DFT results

[r²SCAN] Ca₃Pt₂In₃ [P31m], Pd atom occupying a Pt lattice site, 1 of 6 replaced: lattice constant a = 7.474 Å, lattice constant c = 4.029 Å, mean distance from the doped site to its 9 nearest neighbours = 2.987 Å, change in volume per atom = -0.011 %
[GGA-PBEsol] URhSn [P-62m]: lattice constant a = 7.213 Å, lattice constant c = 4.038 Å [lab value: a = 7.365, c = 3.993 Å (Fe2P type, X-ray diffraction)]